{"formula": "a-SiO₂ substrate with 4.1 Si-CH₃ sites per square nanometre", "case": "reaction aniline → NHPh* + H* (by N-H scission, opening one of the surface's Si-O bonds), 1.45 nm² cell, gas at 10 Pa", "xc": "transition-state theory on HSE06-D3(BJ)//r2SCAN+rVV10", "remark": "r2SCAN+rVV10 missed its lab check on sticking probabilities; may include the release of crowding strain; one patch of a glass that a learned potential made; the saddle covers only part of the step; the slab may have a lower form", "E_a(from adsorbed state, 250 °C) in the Arrhenius rate law [eV]": 1.14, "log10(k/s⁻¹) from the adsorbed state at 250 °C": 0.6, "base-10 logarithm of the reverse rate coefficient in s⁻¹ at 250 °C": 5.0, "log10 of the site-normalised forward rate (s⁻¹) at 250 °C, reverse step neglected": -4.1}
{"formula": "amorphous HfO₂ film surface with an areal OH density of 6.7/nm²", "case": "reaction O-H* + Hf(NMe2)4 → O-Hf(NMe2)3* + HNMe2 (Hf(NMe2)4 = tetrakis(dimethylamido)hafnium) at a full inhibitor layer of bis(dimethylamino)dimethylsilane (bound by SiMe2(NMe2)2 + H* → SiC4H12N* + C2H7N; 1.7 per nm²), 1.19 nm² cell, gas at 10 Pa", "xc": "transition-state theory on optB88-vdW//r2SCAN+rVV10", "remark": "not checked against measurements; from a constrained structure, not a true saddle; includes a rearrangement of the surface; one patch of a glass that a learned potential made; the top may be a constrained point on the way into the layer; with estimated vibrations", "E_a(from adsorbed state, 250 °C) in the Arrhenius rate law [eV]": 1.26, "log10(k/s⁻¹) from the adsorbed state at 250 °C": -4.6, "base-10 logarithm of the reverse rate coefficient in s⁻¹ at 250 °C": 0.6, "log10 of the reactive sticking probability at 250 °C": -13.6}
{"formula": "amorphous Si₃N₄, surface groups: 4.3 NH₂/nm² + 4.3 NH/nm²", "case": "reaction Co(CO)3(NO) → Co(CO)2(NO)* + CO, 1.16 nm² cell, gas at 10 Pa", "xc": "transition-state theory on optB88-vdW//r2SCAN+rVV10", "remark": "r2SCAN+rVV10 missed its lab check on sticking probabilities; its edge-sharing tetrahedra may be unusually reactive; one patch of a glass that a learned potential made; the adsorbed and transition states count from slightly different forms of the surface; the slab has a lower form", "E_a(from adsorbed state, 250 °C) in the Arrhenius rate law [eV]": 0.98, "log10(k/s⁻¹) from the adsorbed state at 250 °C": 3.4}
{"formula": "pristine Ru(0001)", "case": "reaction HfCp(NMe2)3 → C11H22HfN3* + H* (by C-H scission; HfCp(NMe2)3 = (cyclopentadienyl)tris(dimethylamido)hafnium) at a full inhibitor layer of 1,2,4-triazole (bound by triazole → C2H3N3*; 3.8 per nm²), 1.57 nm² cell, gas at 10 Pa", "xc": "transition-state theory on optB88-vdW//r2SCAN+rVV10", "remark": "not checked against measurements; with estimated vibrations", "E_a(from adsorbed state, 250 °C) in the Arrhenius rate law [eV]": 1.07, "log10(k/s⁻¹) from the adsorbed state at 250 °C": -2.0, "base-10 logarithm of the reverse rate coefficient in s⁻¹ at 250 °C": 11.9, "log10 of the reactive sticking probability at 250 °C": -11.7}